DFT results

H diffusion along the coincidence interface of Rh(111) with bcc Ta(110), near-coincidence match 6:5, rotated through 19.5°, Ta layer strained in plane by -0.4% and -2.4% | DFT (PBEsol) (remark: the same calculation in r2SCAN missed its lab check; an idealized interface; the defect probably lies lower away from the interface) | interstitial hydrogen energy relative to the most stable hydrogen state there 0.00 eV
H diffusion along the coincidence interface of Ru(0001) with Al-terminated α-Al2O3(0001), matched at 3:1 surface cells, rotated by 30°, Al2O3 strained by -1.6% and -1.6% | DFT (PBEsol) (remark: the same calculation in r2SCAN missed its lab check; an idealized interface; some host atoms leave their sites in the lowest form; the cell's two interfaces act on each other across the thin layer) | interstitial hydrogen energy relative to the most stable hydrogen state there 0.00 eV